DFT results

## ordered In0.8Ga0.2N (I-4)
DFT (PBEsol) results
Voigt–Reuss–Hill shear modulus: 60.17 GPa
modulus of elasticity (Hill average): 158.5 GPa
stiffness matrix element C11: 208.7 GPa
stiffness matrix element C12: 101.4 GPa
stiffness matrix element C13: 122.1 GPa
stiffness matrix element C33: 189.1 GPa

## SnRaCl6 (R-3)
PET-MAD-S 1.6 (machine-learned potential) results
Voigt–Reuss–Hill shear modulus: 10.71 GPa
modulus of elasticity (Hill average): 27.23 GPa
stiffness matrix element C11: 26.03 GPa
stiffness matrix element C12: 8.45 GPa
stiffness matrix element C13: 17.31 GPa
stiffness matrix element C33: 64.48 GPa

## Li2TlAlSe4 (I-4)
PET-OMAD-S (machine-learned potential) results
Voigt–Reuss–Hill shear modulus: 13.81 GPa
modulus of elasticity (Hill average): 36.43 GPa
stiffness matrix element C11: 43.84 GPa
stiffness matrix element C12: 24.71 GPa
stiffness matrix element C13: 29.64 GPa
stiffness matrix element C33: 49.15 GPa

## SnCsTe3 (P-1)
PET-OMat-S (machine-learned potential) results
Voigt–Reuss–Hill shear modulus: 3.44 GPa
modulus of elasticity (Hill average): 9.07 GPa
maximum zone-centre vibrational frequency of the computational cell: 191.7 cm^-1
Hill-averaged Poisson ratio: 0.319
isotropic aggregate VP: 1.682 km/s
vt (polycrystal): 0.867 km/s

## Be2F3I (Cm)
PET-MAD-S 1.6+D3(BJ) (machine-learned potential) results
Voigt–Reuss–Hill shear modulus: 9.51 GPa
modulus of elasticity (Hill average): 23.34 GPa
Hill-averaged Poisson ratio: 0.227

## Al2ZnPt5 (Cmmm)
SevenNet-l3i5 (machine-learned potential) results
Voigt–Reuss–Hill shear modulus: 55.57 GPa
modulus of elasticity (Hill average): 152.9 GPa
Hill-averaged Poisson ratio: 0.376
isotropic aggregate VP: 4.263 km/s
vt (polycrystal): 1.904 km/s
θD from the mean sound velocity: 260.3 K

## Co2AuLa (R3m)
SevenNet-0 (machine-learned potential) results
Voigt–Reuss–Hill shear modulus: 17.12 GPa
modulus of elasticity (Hill average): 48.32 GPa
stiffness matrix element C11: 123.8 GPa
stiffness matrix element C12: 85.96 GPa
stiffness matrix element C13: 74.99 GPa
stiffness matrix element C33: 106.1 GPa

## Pt2Ni2GeSi (P4mm)
PET-OMat-S (machine-learned potential) results
Voigt–Reuss–Hill shear modulus: 49.79 GPa
modulus of elasticity (Hill average): 137.5 GPa
stiffness matrix element C11: 237.4 GPa
stiffness matrix element C12: 174.8 GPa
stiffness matrix element C13: 148.6 GPa
stiffness matrix element C33: 323.5 GPa

## Hg5CdS2Se4 (P1)
DFT (PBEsol) results
Voigt–Reuss–Hill shear modulus: 14.83 GPa
modulus of elasticity (Hill average): 40.79 GPa
maximum zone-centre vibrational frequency of the computational cell: 264.6 cm^-1
formation energy referenced to the Cc phases of Cd3SSe2 and Hg3SSe2: 0.092 meV per atom
Hill-averaged Poisson ratio: 0.375
isotropic aggregate VP: 3.138 km/s

## SnAl2ZnN4 (I-42m)
BEEF-vdW results
Voigt–Reuss–Hill shear modulus: 89.30 GPa
modulus of elasticity (Hill average): 225.7 GPa
stiffness matrix element C11: 225.8 GPa
stiffness matrix element C12: 124.8 GPa
stiffness matrix element C13: 124.4 GPa

## BaCdPt2In (F222)
SevenNet-l3i5 (machine-learned potential) results
Voigt–Reuss–Hill shear modulus: 18.36 GPa
modulus of elasticity (Hill average): 50.85 GPa
stiffness matrix element C11: 89.73 GPa
stiffness matrix element C12: 54.79 GPa
stiffness matrix element C13: 69.90 GPa
stiffness matrix element C33: 106.0 GPa

## Cu2InAlTe4 (I-4)
PET-OMat-S+D3(BJ) (machine-learned potential) results
Voigt–Reuss–Hill shear modulus: 19.95 GPa
modulus of elasticity (Hill average): 53.24 GPa
stiffness matrix element C11: 69.22 GPa
stiffness matrix element C12: 45.30 GPa
stiffness matrix element C13: 45.80 GPa
stiffness matrix element C33: 69.09 GPa

## Cu2SiSeTe2 (Cmc21)
PET-OMat-S (machine-learned potential) results
Voigt–Reuss–Hill shear modulus: 22.91 GPa
modulus of elasticity (Hill average): 60.23 GPa
Hill-averaged Poisson ratio: 0.314
isotropic aggregate VP: 3.929 km/s
vt (polycrystal): 2.045 km/s
θD from the mean sound velocity: 233.9 K

## CaGeF6 (Fm-3m)
DFT (PBEsol) results
Voigt–Reuss–Hill shear modulus: 26.36 GPa
modulus of elasticity (Hill average): 69.61 GPa
stiffness matrix element C11: 167.3 GPa
stiffness matrix element C12: 13.20 GPa
stiffness matrix element C44: 10.28 GPa

## AlNiZr (P63/mmc)
EAM (force field) results
Voigt–Reuss–Hill shear modulus: 20.86 GPa
modulus of elasticity (Hill average): 59.08 GPa
stiffness matrix element C11: 144.5 GPa
stiffness matrix element C12: 125.2 GPa
stiffness matrix element C13: 66.38 GPa
stiffness matrix element C33: 254.7 GPa

## PdPtCuTa (I-4m2)
SevenNet-0 (machine-learned potential) results
Voigt–Reuss–Hill shear modulus: 44.12 GPa
modulus of elasticity (Hill average): 124.2 GPa
stiffness matrix element C11: 265.9 GPa
stiffness matrix element C12: 224.1 GPa
stiffness matrix element C13: 190.6 GPa
stiffness matrix element C33: 270.2 GPa

## Ag2MgSiS4 (Pmn21)
PET-OMAD-S (machine-learned potential) results
Voigt–Reuss–Hill shear modulus: 16.58 GPa
modulus of elasticity (Hill average): 45.58 GPa
maximum zone-centre vibrational frequency of the computational cell: 517.1 cm^-1
Hill-averaged Poisson ratio: 0.375
isotropic aggregate VP: 4.601 km/s
vt (polycrystal): 2.058 km/s

## RhBiF6 (R-3)
SevenNet-0 (machine-learned potential) results
Voigt–Reuss–Hill shear modulus: 18.46 GPa
modulus of elasticity (Hill average): 41.87 GPa
stiffness matrix element C11: 36.53 GPa
stiffness matrix element C12: -3.17 GPa
stiffness matrix element C13: 17.36 GPa
stiffness matrix element C33: 57.24 GPa

## AuCu4 (I4/m)
PET-OMat-S (machine-learned potential) results
Voigt–Reuss–Hill shear modulus: 34.23 GPa
modulus of elasticity (Hill average): 94.93 GPa
stiffness matrix element C11: 178.7 GPa
stiffness matrix element C12: 109.7 GPa
stiffness matrix element C13: 130.3 GPa
stiffness matrix element C33: 159.2 GPa

## MgSc2Pt2 (Immm)
PET-OMat-S (machine-learned potential) results
Voigt–Reuss–Hill shear modulus: 34.32 GPa
modulus of elasticity (Hill average): 93.22 GPa
Hill-averaged Poisson ratio: 0.358
isotropic aggregate VP: 4.208 km/s
vt (polycrystal): 1.979 km/s
θD from the mean sound velocity: 248.0 K

## AlPb2Ir3 (P4/mmm)
PET-OMAD-S (machine-learned potential) results
Voigt–Reuss–Hill shear modulus: 26.70 GPa
modulus of elasticity (Hill average): 76.00 GPa
stiffness matrix element C11: 278.7 GPa
stiffness matrix element C12: 108.0 GPa
stiffness matrix element C13: 121.1 GPa
stiffness matrix element C33: 231.6 GPa

## AlInSe3 (R3c)
DFT (PBEsol) results
Voigt–Reuss–Hill shear modulus: 28.49 GPa
modulus of elasticity (Hill average): 75.32 GPa
stiffness matrix element C11: 119.0 GPa
stiffness matrix element C12: 59.34 GPa
stiffness matrix element C13: 42.75 GPa

## Al3N2As (P63mc)
PET-OMAD-S (machine-learned potential) results
Voigt–Reuss–Hill shear modulus: 49.64 GPa
modulus of elasticity (Hill average): 131.4 GPa
stiffness matrix element C11: 175.5 GPa
stiffness matrix element C12: 92.35 GPa
stiffness matrix element C13: 86.16 GPa
stiffness matrix element C33: 248.0 GPa

## ordered BaTa0.5Nb0.5O3 (Fm-3m)
PET-OMAD-S (machine-learned potential) results
Voigt–Reuss–Hill shear modulus: 92.99 GPa
modulus of elasticity (Hill average): 238.6 GPa
maximum zone-centre vibrational frequency of the computational cell: 743.7 cm^-1
formation energy referenced to the Pm-3m phases of BaNbO3 and BaTaO3: -6.911 meV per atom
Hill-averaged Poisson ratio: 0.283
isotropic aggregate VP: 6.242 km/s

## MgCdIn4O8 (F-43m)
PET-MAD-S 1.6 (machine-learned potential) results
Voigt–Reuss–Hill shear modulus: 51.25 GPa
modulus of elasticity (Hill average): 137.6 GPa
maximum zone-centre vibrational frequency of the computational cell: 620.9 cm^-1
formation energy referenced to the Fd-3m phases of CdIn2O4 and MgIn2O4: 9.754 meV per atom
Hill-averaged Poisson ratio: 0.342
isotropic aggregate VP: 5.763 km/s

## SnAl2ZnSb4 (I-42m)
PET-OMAD-S (machine-learned potential) results
Voigt–Reuss–Hill shear modulus: 24.59 GPa
modulus of elasticity (Hill average): 62.60 GPa
stiffness matrix element C11: 66.64 GPa
stiffness matrix element C12: 35.32 GPa
stiffness matrix element C13: 35.10 GPa
stiffness matrix element C33: 69.83 GPa

## NaGeSb (P3m1)
MACE-MPA-0 (machine-learned potential) results
Voigt–Reuss–Hill shear modulus: 11.73 GPa
modulus of elasticity (Hill average): 31.11 GPa
stiffness matrix element C11: 58.33 GPa
stiffness matrix element C12: 20.09 GPa
stiffness matrix element C13: 21.87 GPa
stiffness matrix element C33: 33.22 GPa

## SnCdAg2Te4 (I-42m)
DFT-LDA results
Voigt–Reuss–Hill shear modulus: 11.62 GPa
modulus of elasticity (Hill average): 32.54 GPa
stiffness matrix element C11: 63.42 GPa
stiffness matrix element C12: 50.20 GPa
stiffness matrix element C13: 50.31 GPa
stiffness matrix element C33: 61.34 GPa

## SrRbSb (P4/nmm)
DFT (PBEsol) results
Voigt–Reuss–Hill shear modulus: 7.13 GPa
modulus of elasticity (Hill average): 18.66 GPa
stiffness matrix element C11: 30.68 GPa
stiffness matrix element C12: 3.50 GPa
stiffness matrix element C13: 12.67 GPa

## GaBNAs (Amm2)
PET-OMat-S+D3(BJ) (machine-learned potential) results
Voigt–Reuss–Hill shear modulus: 26.89 GPa
modulus of elasticity (Hill average): 73.19 GPa
Hill-averaged Poisson ratio: 0.361
isotropic aggregate VP: 5.384 km/s
vt (polycrystal): 2.514 km/s
θD from the mean sound velocity: 330.8 K

## In2ZnMg2Se6 (P1)
DFT (PBEsol) results
Voigt–Reuss–Hill shear modulus: 15.68 GPa
modulus of elasticity (Hill average): 40.73 GPa
maximum zone-centre vibrational frequency of the computational cell: 318.5 cm^-1
formation energy referenced to the R3 phases of Zn3In2Se6 and Mg3In2Se6: 1.457 meV per atom
Hill-averaged Poisson ratio: 0.299
isotropic aggregate VP: 3.434 km/s

## Sr8Co3Ru (Pm-3m)
MACE-MPA-0 (machine-learned potential) results
Voigt–Reuss–Hill shear modulus: 6.59 GPa
modulus of elasticity (Hill average): 17.49 GPa
stiffness matrix element C11: 50.18 GPa
stiffness matrix element C12: 0.15 GPa
stiffness matrix element C44: 1.44 GPa
Hill-averaged Poisson ratio: 0.327